First-principles data

* IrCrBi2O6 (P4mm): DFT (PBE) net magnetic moment 0.29 μB per atom
* ordered Ge0.5Si2.5N4 (I-4): DFT (PBEsol) static dielectric constant 9.8
* SrY2CoO5 (Immm): DFT (PBEsol) (remark: doubtful: the k-mesh, or the interpolation on it, may be too coarse) net magnetic moment 0.24 μB per atom
* ordered K0.5Li0.5S (P63/mmc): DFT (PBEsol) lattice constant a 4.744 Å, lattice constant c 9.265 Å, density 2.026 g/cm³, mean distance to the nearest neighbour 2.569 Å
* V4Ba5LiO15 (P1): PBE+U formation energy -2.87 eV per atom
* Na2PF (P3): DFT (PBEsol) density of states within about 0.4 eV of the Fermi level 0.391 states/eV per atom
* KO3Br (R3m), under uniaxial strain of +2.4% in the [1-100] direction, other dimensions fixed: PBE0@PBE calculated band gap 6.35 eV
* InAl5N6 (P4/mmm): DFT (PBEsol) volume 9.2 Å³ per atom
* cobalt monogermanide (CoGe) (R-3m), under biaxial strain of +1% in the (11-20) plane, other dimensions fixed: DFT (PBEsol) density of states within about 0.2 eV of the Fermi level 0.838 states/eV per atom, mean Fermi velocity 3.447 10⁵ m/s, spin polarisation near the Fermi level -20.84 %, largest spin moment on one atom 0.297 μB, energy relative to the unstrained cell 3.069 meV/atom, mean in-plane stress, positive in tension 4.147 GPa
* SnCdCu2O4 (P-3m1), +1.5% isotropic strain within the (0001) plane: DFT-LDA spin polarisation near the Fermi level -25.42 %, largest spin moment on one atom 0.146 μB
* cubic titanium(IV) carbide: DFT (PBE) formation energy -0.92 eV per atom [measured: formation enthalpy -185 kJ/mol (NaCl type, 298 K)]
* half-Heusler NiTiSb: DFT-LDA density of states within about 0.2 eV of the Fermi level 1.054 states/eV per atom, mean Fermi velocity 2.548 10⁵ m/s